DFT results

BEEF-vdW on rev-vdW-DF2 geometries gives an ordered monolayer of the carboxylic acid C7H5F9O2 (R-COOH → RCOO* + ½ H2, R = 1H,1H,2H,2H-perfluorohexyl) on unmodified copper (111) (remark: this kind of calculation missed its lab check) a SAM packing density with the lowest energy per adsorbate (2.6 vs 3.04 vs 3.64) of 3.64 molecules/nm².
r²SCAN+rVV10 on rev-vdW-DF2 geometries gives an ordered monolayer of the sulfonic acid C12H26O3S (R-SO3H → RSO3* + H*, R = dodecyl, H* on a surface anion) on bare α-Al2O3(0001) (remark: this kind of calculation missed its lab check) a SAM packing density with the lowest energy per adsorbate (2.56 vs 3.41 vs 5.11) of 3.41 molecules/nm².
optB88-vdW on rev-vdW-DF2 geometries gives an ordered monolayer of the sulfonic acid C8H18O3S (R-SO3H → RSO3* + H*, R = octyl, H* on a surface anion) on bare monoclinic HfO2(001) substrate (remark: this kind of calculation missed its lab check; at one density or more, includes a rearrangement of the surface) a packing density with the lower energy per molecule (2.53 vs. 3.79) of 2.53 molecules/nm².
BEEF-vdW on rev-vdW-DF2 geometries predicts that an ordered monolayer of the amine C18H39N (R-NH2 → RNH2*, R = octadecyl) on unmodified molybdenum (110) (remark: this kind of calculation missed its lab check) has a SAM packing density with the lowest energy per adsorbate (3.58 vs 4.09 vs 4.77) of 4.77 molecules/nm².